Calculated properties

trigonal InAl3P4 [No. 156], neutral P_i, 32-atom cell, from the pure elements by DFT (LDA) (remark: doubtful: it includes the strain energy of another functional's geometry) -> defect formation energy 2.60 eV